Relaxed structures from a DFT study of Ti substituting for Si at the Σ5 (310)[001] symmetric tilt grain boundary in fluorite NiSi2

They can include metastable forms and reference structures, such as a clean host or a free molecule. Learned potentials proposed many of the starting structures, and made any amorphous part.

A slab (56 Ni, 111 Si and 1 Ti atoms), relaxed in r2SCAN with the first 26 atoms held:
168
Lattice="5.3861 8.5162 0 -5.3861 8.5162 0 0 0 37.64" pbc="T T F"
Ni -0.23 6.217 18.13
Ni -0.23 14.733 18.13
Si -4.056 10.479 18.212
Si 1.33 10.479 18.212
Si -1.439 10.577 18.234
Si 3.947 10.577 18.234
Si -1.525 4.531 19.101
Si -1.525 13.046 19.101
Si 1.354 4.805 19.171
Ni -2.628 8.946 19.198
Ni 2.758 8.946 19.198
Si 1.354 13.321 19.171
Ni -4.043 7.02 19.839
Si -1.496 6.996 19.829
Ni 1.343 7.019 19.839
Si 3.89 6.996 19.829
Si 0.082 2.97 19.974
Si 0.082 11.487 19.974
Ni -2.606 5.163 21.07
Ni 2.78 5.162 21.07
Si -3.947 8.991 21.174
Si 1.439 8.991 21.174
Si -1.452 9.127 21.224
Si 3.934 9.127 21.224
Ni 0.034 2.175 22.011
Ni 0.034 10.691 22.011
Si 2.317 12.772 6.709
Si 2.673 4.613 6.822
Si -3.771 10.943 7.094
Si -1.369 11.042 7.428
Si 1.016 11.01 7.352
Si -1.041 3.255 7.552
Ti -0.17 13.475 7.805
Ni -0.022 1.11 8.08
Si 0.735 4.907 8.095
Ni -0.136 9.317 8.28
Si 3.881 7.847 8.772
Si -4.09 7.839 8.87
Si 1.414 7.79 8.926
Si -1.661 7.774 8.976
Ni 2.459 12.039 9.018
Ni -2.788 12.054 9.014
Si 3.929 10.4 9.692
Ni -0.101 6.192 9.813
Si -1.472 10.329 9.844
Si 1.213 10.33 9.817
Si -4.152 10.388 9.796
Ni -0.113 14.765 9.832
Si -1.53 4.506 10.538
Si 1.225 4.466 10.595
Si -1.435 13.029 10.552
Si 1.193 13.024 10.574
Ni 2.632 8.758 10.73
Ni -2.863 8.751 10.786
Si -1.471 7.036 11.442
Si 1.229 7.058 11.438
Ni -0.138 2.777 11.465
Si -4.207 7.059 11.505
Si 3.946 7.061 11.477
Ni -0.128 11.282 11.51
Ni -2.836 5.379 12.344
Ni 2.571 5.362 12.31
Si 1.237 9.609 12.349
Si -4.201 9.615 12.383
Si -1.478 9.616 12.37
Si 3.928 9.626 12.355
Si -1.489 3.667 13.107
Si 1.224 3.658 13.126
Si -1.483 12.176 13.132
Si 1.225 12.181 13.135
Ni -0.129 7.915 13.168
Ni -0.155 16.442 13.242
Si -1.497 6.242 14.018
Si 1.22 6.233 13.999
Si 3.878 6.238 14.02
Ni -2.823 10.499 14.049
Ni 2.574 10.5 14.041
Si 1.219 14.762 14.028
Ni -0.131 4.521 14.786
Ni -0.137 13.045 14.799
Si -4.178 8.801 14.894
Si -1.464 8.795 14.878
Si 1.209 8.801 14.865
Si 3.903 8.804 14.906
Si -1.456 2.852 15.694
Si 1.209 2.858 15.703
Ni -2.849 7.133 15.733
Ni 2.516 7.125 15.724
Si -1.46 11.372 15.7
Si 1.213 11.378 15.695
Si -1.492 5.401 16.479
Si 1.177 5.398 16.516
Ni -0.095 9.669 16.545
Si -1.5 13.919 16.484
Si 1.182 13.92 16.518
Ni -0.099 1.154 16.562
Ni -2.833 12.255 17.335
Ni 2.557 12.255 17.33
Si -1.47 7.996 17.396
Si 3.908 7.991 17.391
Si -4.133 7.938 17.601
Si 1.247 7.938 17.599
Si -4.003 6.656 22.082
Si 1.383 6.656 22.082
Si -1.302 6.674 22.175
Si 4.083 6.674 22.176
Si -1.336 3.991 22.71
Si 1.429 3.996 22.71
Si -1.336 12.507 22.71
Si 1.429 12.513 22.709
Ni -2.646 8.306 23.073
Ni 2.74 8.307 23.073
Ni 0.049 5.702 23.704
Si -4.003 10.02 23.745
Si 1.383 10.02 23.745
Ni 0.049 14.219 23.704
Si -1.296 10.024 23.767
Si 4.09 10.024 23.767
Si -4.014 7.399 24.639
Si 1.372 7.399 24.639
Ni -2.652 11.718 24.56
Ni 2.734 11.719 24.559
Si -1.279 7.412 24.667
Si 4.107 7.412 24.667
Ni 0.054 0.622 25.441
Si 1.382 4.848 25.397
Si -1.291 4.851 25.392
Ni 0.053 9.138 25.441
Si -1.29 13.367 25.391
Si 1.381 13.365 25.397
Si -1.314 2.312 26.278
Si 1.407 2.313 26.279
Ni -2.65 6.515 26.289
Ni 2.736 6.515 26.288
Si -1.314 10.828 26.279
Si 1.407 10.829 26.278
Ni 0.043 3.987 27.085
Si -3.964 8.263 27.102
Si -1.33 8.263 27.102
Si 1.422 8.263 27.102
Si 4.056 8.264 27.102
Ni 0.043 12.503 27.085
Ni -2.644 9.939 27.923
Ni 2.742 9.939 27.922
Si -1.294 5.667 27.982
Si 1.382 5.667 27.98
Si -1.294 14.183 27.981
Si 1.382 14.183 27.981
Ni 0.044 7.408 28.636
Ni 0.043 15.924 28.636
Si -1.335 3.153 28.883
Si 1.425 3.15 28.877
Si -1.335 11.669 28.883
Si 1.425 11.667 28.877
Ni -2.65 4.888 29.618
Ni 2.736 4.887 29.617
Si -3.998 9.03 29.713
Si -1.297 9.032 29.719
Si 1.388 9.03 29.712
Si 4.089 9.032 29.719
Ni 0.047 2.179 30.314
Ni 0.047 10.695 30.314
Si -1.157 6.485 30.466
Si 1.246 6.483 30.467
Si -1.159 15.001 30.466
Si 1.244 14.999 30.467
Ni -2.65 7.993 31.138
Ni 2.736 7.995 31.138

A slab (56 Ni and 112 Si atoms), relaxed in r2SCAN with the first 26 atoms held:
168
Lattice="5.3861 8.5162 0 -5.3861 8.5162 0 0 0 37.64" pbc="T T F"
Ni -0.23 6.217 18.13
Ni -0.23 14.733 18.13
Si -4.056 10.479 18.212
Si 1.33 10.479 18.212
Si -1.439 10.577 18.234
Si 3.947 10.577 18.234
Si -1.525 4.531 19.101
Si -1.525 13.046 19.101
Si 1.354 4.805 19.171
Ni -2.628 8.946 19.198
Ni 2.758 8.946 19.198
Si 1.354 13.321 19.171
Ni -4.043 7.02 19.839
Si -1.496 6.996 19.829
Ni 1.343 7.019 19.839
Si 3.89 6.996 19.829
Si 0.082 2.97 19.974
Si 0.082 11.487 19.974
Ni -2.606 5.163 21.07
Ni 2.78 5.162 21.07
Si -3.947 8.991 21.174
Si 1.439 8.991 21.174
Si -1.452 9.127 21.224
Si 3.934 9.127 21.224
Ni 0.034 2.175 22.011
Ni 0.034 10.691 22.011
Si 2.579 4.491 6.647
Si 2.568 12.722 6.606
Si -1.637 10.852 7.238
Si 1.36 2.329 7.258
Si -1.043 3.041 7.536
Si 0.785 11.561 7.532
Si 0.677 4.801 8.042
Si -0.924 13.329 8.046
Ni -0.118 0.961 8.244
Ni -0.159 9.479 8.23
Si -4.047 7.804 8.936
Si -1.616 7.813 8.939
Si 1.344 7.876 8.918
Si 3.768 7.874 8.918
Ni -2.819 12.024 8.965
Ni 2.564 12.082 9.046
Ni -0.091 6.19 9.761
Si -1.488 10.347 9.832
Si -4.164 10.352 9.831
Si 1.213 10.412 9.775
Si 3.899 10.406 9.785
Ni -0.173 14.705 9.771
Si -1.486 4.518 10.576
Si 1.212 4.468 10.572
Si -1.476 12.986 10.578
Si 1.223 13.033 10.576
Ni -2.833 8.751 10.801
Ni 2.548 8.806 10.79
Si -4.212 7.035 11.436
Si -1.451 7.031 11.425
Si 1.196 7.067 11.429
Si 3.91 7.068 11.424
Ni -0.113 2.779 11.497
Ni -0.143 11.292 11.498
Ni -2.829 5.392 12.346
Ni 2.556 5.371 12.288
Si -4.184 9.61 12.395
Si -1.472 9.616 12.379
Si 1.198 9.631 12.385
Si 3.916 9.64 12.366
Si -1.484 3.677 13.122
Si 1.228 3.665 13.144
Si -1.491 12.183 13.138
Si 1.224 12.19 13.124
Ni -0.141 7.905 13.183
Ni -0.161 16.425 13.183
Si -1.509 6.246 14.03
Si 1.219 6.235 13.999
Si 3.875 6.235 14.003
Si 1.217 14.767 14.023
Ni -2.813 10.507 14.061
Ni 2.573 10.517 14.054
Ni -0.131 4.529 14.798
Ni -0.138 13.047 14.795
Si -4.185 8.796 14.871
Si -1.471 8.793 14.887
Si 1.212 8.801 14.864
Si 3.905 8.801 14.883
Si -1.456 2.858 15.703
Si 1.208 2.861 15.707
Ni -2.864 7.14 15.742
Ni 2.525 7.126 15.717
Si -1.453 11.372 15.708
Si 1.21 11.382 15.701
Ni -0.1 1.148 16.547
Si -1.499 5.409 16.482
Si 1.181 5.404 16.518
Ni -0.091 9.664 16.546
Si -1.499 13.921 16.481
Si 1.178 13.923 16.517
Ni -2.831 12.257 17.337
Ni 2.555 12.26 17.335
Si -1.474 7.996 17.397
Si 3.909 7.991 17.389
Si -4.136 7.939 17.606
Si 1.25 7.936 17.598
Si -4.003 6.657 22.083
Si 1.384 6.657 22.083
Si -1.303 6.675 22.176
Si 4.083 6.675 22.177
Si -1.335 3.992 22.711
Si 1.429 3.998 22.711
Si -1.335 12.508 22.71
Si 1.429 12.514 22.71
Ni -2.645 8.308 23.073
Ni 2.741 8.308 23.073
Ni 0.049 5.704 23.704
Si -4.002 10.022 23.745
Si 1.383 10.022 23.746
Ni 0.049 14.22 23.705
Si -1.296 10.026 23.768
Si 4.09 10.026 23.768
Si -4.014 7.401 24.64
Si 1.372 7.401 24.64
Ni -2.651 11.721 24.561
Ni 2.734 11.721 24.561
Si -1.279 7.414 24.668
Si 4.108 7.414 24.668
Ni 0.054 0.625 25.442
Si -1.29 4.854 25.393
Si 1.382 4.851 25.398
Ni 0.054 9.141 25.442
Si -1.29 13.369 25.393
Si 1.382 13.367 25.398
Si -1.314 2.315 26.28
Si 1.407 2.316 26.28
Ni -2.65 6.518 26.29
Ni 2.737 6.518 26.289
Si -1.314 10.831 26.28
Si 1.407 10.832 26.28
Ni 0.044 3.991 27.087
Si -3.963 8.267 27.103
Si -1.329 8.267 27.103
Si 1.423 8.267 27.103
Si 4.057 8.267 27.103
Ni 0.044 12.506 27.087
Ni -2.643 9.943 27.924
Ni 2.743 9.943 27.924
Si -1.294 5.671 27.983
Si 1.383 5.67 27.982
Si -1.294 14.187 27.983
Si 1.382 14.186 27.983
Ni 0.044 7.412 28.638
Ni 0.044 15.928 28.638
Si -1.334 3.157 28.884
Si 1.425 3.154 28.878
Si -1.334 11.673 28.885
Si 1.426 11.67 28.878
Ni -2.65 4.891 29.619
Ni 2.736 4.892 29.619
Si -3.997 9.034 29.714
Si -1.296 9.036 29.721
Si 1.389 9.034 29.714
Si 4.09 9.036 29.72
Ni 0.048 2.183 30.316
Ni 0.048 10.699 30.316
Si -1.157 6.489 30.468
Si 1.246 6.487 30.469
Si -1.157 15.005 30.468
Si 1.246 15.003 30.469
Ni -2.649 7.998 31.139
Ni 2.737 7.999 31.139

A slab (56 Ni, 111 Si and 1 Ti atoms), relaxed in r2SCAN with the first 26 atoms held:
168
Lattice="5.3861 8.5162 0 -5.3861 8.5162 0 0 0 37.64" pbc="T T F"
Ni -0.23 6.217 18.13
Ni -0.23 14.733 18.13
Si -4.056 10.479 18.212
Si 1.33 10.479 18.212
Si -1.439 10.577 18.234
Si 3.947 10.577 18.234
Si -1.525 4.531 19.101
Si -1.525 13.046 19.101
Si 1.354 4.805 19.171
Ni -2.628 8.946 19.198
Ni 2.758 8.946 19.198
Si 1.354 13.321 19.171
Ni -4.043 7.02 19.839
Si -1.496 6.996 19.829
Ni 1.343 7.019 19.839
Si 3.89 6.996 19.829
Si 0.082 2.97 19.974
Si 0.082 11.487 19.974
Ni -2.606 5.163 21.07
Ni 2.78 5.162 21.07
Si -3.947 8.991 21.174
Si 1.439 8.991 21.174
Si -1.452 9.127 21.224
Si 3.934 9.127 21.224
Ni 0.034 2.175 22.011
Ni 0.034 10.691 22.011
Si 2.617 4.326 6.529
Si 2.525 12.69 6.519
Si 1.318 2.541 7.262
Si 1.328 10.819 7.259
Si -0.934 3.373 7.671
Si -0.917 11.873 7.663
Si 0.871 5.046 8.094
Si 0.884 13.474 8.086
Ni -0.038 1.113 8.211
Ni -0.247 9.644 8.181
Ti 1.249 7.766 8.62
Si -4.023 7.913 8.852
Si -1.558 7.907 8.897
Si 3.886 7.927 8.871
Ni 2.548 12.034 9.001
Ni -2.834 12.148 9.008
Ni -0.187 6.204 9.841
Si 1.203 10.347 9.796
Si -4.126 10.444 9.844
Si 3.918 10.382 9.788
Si -1.514 10.451 9.822
Ni -0.017 14.786 9.763
Si -1.512 4.499 10.6
Si 1.193 4.519 10.62
Si 1.233 13.006 10.599
Si -1.445 13.083 10.557
Ni 2.555 8.737 10.704
Ni -2.833 8.796 10.771
Si 3.938 7.05 11.388
Si 1.199 7.06 11.411
Ni -0.13 2.783 11.516
Si -4.165 7.075 11.467
Si -1.505 7.061 11.453
Ni -0.115 11.316 11.502
Ni 2.569 5.379 12.327
Si 1.221 9.61 12.347
Si 3.895 9.612 12.335
Ni -2.849 5.371 12.362
Si -4.19 9.621 12.386
Si -1.458 9.64 12.361
Si -1.49 3.672 13.138
Si -1.481 12.19 13.133
Si 1.234 3.667 13.153
Ni -0.145 7.916 13.172
Si 1.217 12.178 13.167
Ni -0.162 16.424 13.174
Si -1.503 6.246 14.023
Si 1.222 6.25 13.996
Si 3.878 6.239 14.023
Ni 2.57 10.497 14.04
Si 1.199 14.756 14.021
Ni -2.811 10.499 14.052
Ni -0.129 4.537 14.801
Ni -0.146 13.043 14.82
Si -4.185 8.798 14.862
Si -1.467 8.794 14.882
Si 1.202 8.798 14.864
Si 3.911 8.795 14.88
Si -1.456 2.855 15.693
Si 1.211 2.863 15.703
Ni -2.865 7.133 15.725
Ni 2.519 7.134 15.728
Si -1.46 11.367 15.706
Si 1.21 11.375 15.702
Ni -0.096 1.151 16.544
Si -1.499 5.407 16.482
Si 1.182 5.406 16.518
Ni -0.096 9.664 16.549
Si -1.507 13.925 16.489
Si 1.181 13.919 16.522
Ni -2.834 12.256 17.338
Ni 2.558 12.254 17.331
Si -1.476 7.993 17.391
Si 3.912 7.995 17.39
Si -4.137 7.939 17.6
Si 1.249 7.938 17.6
Si -4.002 6.657 22.082
Si 1.383 6.657 22.082
Si -1.302 6.675 22.176
Si 4.084 6.674 22.176
Si -1.335 3.992 22.709
Si 1.429 3.996 22.71
Si -1.335 12.508 22.711
Si 1.429 12.513 22.71
Ni -2.645 8.307 23.074
Ni 2.741 8.307 23.074
Ni 0.05 5.703 23.704
Si -4.003 10.021 23.746
Si 1.384 10.021 23.745
Ni 0.05 14.219 23.704
Si -1.295 10.025 23.768
Si 4.091 10.025 23.768
Si -4.013 7.4 24.64
Si 1.373 7.399 24.64
Ni -2.651 11.719 24.561
Ni 2.735 11.719 24.56
Si -1.278 7.413 24.668
Si 4.109 7.413 24.668
Ni 0.055 0.623 25.443
Si 1.383 4.85 25.398
Si -1.289 4.852 25.392
Ni 0.055 9.139 25.442
Si -1.289 13.368 25.392
Si 1.383 13.366 25.398
Si -1.313 2.314 26.279
Si 1.408 2.314 26.28
Ni -2.648 6.516 26.289
Ni 2.738 6.516 26.289
Si -1.313 10.83 26.28
Si 1.408 10.83 26.279
Ni 0.045 3.988 27.087
Si -3.962 8.264 27.103
Si -1.328 8.265 27.103
Si 1.424 8.265 27.103
Si 4.058 8.265 27.103
Ni 0.045 12.505 27.087
Ni -2.642 9.94 27.924
Ni 2.744 9.941 27.924
Si -1.292 5.669 27.982
Si 1.384 5.668 27.982
Si -1.292 14.185 27.982
Si 1.383 14.185 27.982
Ni 0.046 7.409 28.637
Ni 0.045 15.925 28.638
Si -1.333 3.155 28.884
Si 1.427 3.152 28.878
Si -1.332 11.671 28.884
Si 1.427 11.669 28.878
Ni -2.648 4.89 29.619
Ni 2.738 4.889 29.618
Si -3.996 9.032 29.715
Si -1.295 9.033 29.721
Si 1.39 9.032 29.714
Si 4.091 9.034 29.72
Ni 0.049 2.181 30.316
Ni 0.049 10.697 30.316
Si -1.155 6.487 30.467
Si 1.248 6.485 30.468
Si -1.157 15.003 30.468
Si 1.247 15.001 30.468
Ni -2.648 7.994 31.139
Ni 2.738 7.997 31.139
